DFT results

Pt$_{6}$GeSi$_{2}$ (P-62m) / DFT (PBEsol) / mean atomic volume 15 Å³/atom
Li2GeMoO6 (R-3) / optB88-vdW (remark: doubtful) / electron band mass 1.27 mₑ
Ba2Ag2PAs (P-6m2) / DFT (PBEsol) (remark: without LO-TO splitting) / highest phonon wavenumber at q = 0 (without LO–TO splitting) 207 cm-1
W2CrO9 (Cmmm) / DFT (PBEsol) (remark: doubtful: it includes the strain energy of another functional's geometry) / E$_{form}$ -1.9 eV atom⁻¹